crystal	symmetry	system	theory	result
Fe3CoNi2	Pmmm	-	AM05	calculated band gap Eg 0.00 eV
BeZn2SeTeS	Cm	-	OFR2	calculated band gap Eg 1.68 eV
Li2MoOF5	Cm	-	DFT-r2SCAN	highest spin moment of any atom 0.537 μB
Pt3Al	Pm-3m	biaxial ε∥ = +0.8%, (110) plane	DFT-r2SCAN	lowest q = 0 optical phonon frequency ν_opt (minus sign if imaginary) 91.96 cm-1
brookite titanium dioxide	Pbca	+1.6% axial strain along [001] at fixed cross-section	DFT-PBEsol	strain-induced change in total energy 2.573 meV per atom; σ_uniaxial (tensile > 0) 4.739 GPa
Ag3Ge	Pm-3m	-	DFT-PBEsol	calculated band gap Eg 0.00 eV
2H-aluminum phosphide	-	biaxial ε∥ = -1%, (0001) plane	DFT (LDA)	mean atomic volume 19.7 Å3/atom
Sr2OIBr	Ima2	(100)-plane biaxial strain: +1.5%, cell clamped out of plane	DFT-PBEsol	strain-induced change in total energy 2.347 meV per atom; half-trace of the in-plane stress tensor (compression negative) 0.806 GPa